Simulation summary

- hexagonal MgNi₆As₄ [P-6m2, #187]: r2SCAN shear modulus 37 GPa, Young's modulus 103 GPa
- monoclinic Cu₂AlO₄ [P2/m, #10]: r²SCAN+U shear modulus 49 GPa, Young's modulus 118 GPa
- cubic YZrPd₆ [Fm-3m, #225]: r2SCAN shear modulus 78 GPa, Young's modulus 201 GPa
- orthorhombic Rb₃Ag₂GaS₄ [Pna2₁, #33]: r²SCAN+rVV10 shear modulus 9 GPa, Young's modulus 23 GPa
- hexagonal SrZn₄Ge [P-6m2, #187]: r2SCAN shear modulus 28 GPa, Young's modulus 72 GPa
- orthorhombic Li₅Ge₄ [Amm2, #38]: PBEsol shear modulus 22 GPa, Young's modulus 57 GPa
- tetragonal Li₂FeCoAs₂ [P-4m2, #115]: r2SCAN shear modulus 37 GPa, Young's modulus 91 GPa
- tetragonal Co₃PtAl₄ [P4/mmm, #123]: r2SCAN shear modulus 101 GPa, Young's modulus 255 GPa
- hexagonal Re₂C [P6₃/mmc, #194]: r2SCAN shear modulus 282 GPa, Young's modulus 693 GPa
- orthorhombic Zr₃TaC₄ [Cmmm, #65]: r2SCAN shear modulus 197 GPa, Young's modulus 471 GPa
- triclinic CuTiO₃ [P1, #1]: r²SCAN+U shear modulus 93 GPa, Young's modulus 241 GPa
- TiTaNiAl5 [Pmm2]: r2SCAN shear modulus 92.9 GPa, Young's modulus 228 GPa
- Ac2CTe [R-3m]: r2SCAN shear modulus 37 GPa, Young's modulus 93 GPa
- Re14RuOs [P-6m2]: r2SCAN shear modulus 192 GPa, Young's modulus 494 GPa
- Ti8CN7 [Fm-3m]: r2SCAN shear modulus 205 GPa, Young's modulus 498 GPa
- orthorhombic CaCu₂O₃ [Cmmm, #65]: r²SCAN+U shear modulus 52 GPa, Young's modulus 137 GPa
- tetragonal NaLaCo₄P₄ [P4/mmm, #123]: r2SCAN shear modulus 65 GPa, Young's modulus 162 GPa
- monoclinic Ta₃Zn₂Al₁₀ [C2/m, #12]: r2SCAN shear modulus 76 GPa, Young's modulus 187 GPa
- triclinic SmHgW₂O₈ [P-1, #2]: r²SCAN+rVV10 shear modulus 26 GPa, Young's modulus 66 GPa
- tetragonal PrNiSi [I4₁md, #109]: r2SCAN shear modulus 40 GPa, Young's modulus 105 GPa
- tetragonal MgNi [P4/mmm, #123]: r2SCAN shear modulus 50 GPa, Young's modulus 129 GPa
- orthorhombic FeCo₃Ni₄ [Amm2, #38]: r2SCAN shear modulus 104 GPa, Young's modulus 270 GPa
- tetragonal V₃S [I-42m, #121]: r2SCAN shear modulus 104 GPa, Young's modulus 268 GPa
- orthorhombic Pd₄CdSi₃ [Pmn2₁, #31]: r2SCAN shear modulus 43 GPa, Young's modulus 118 GPa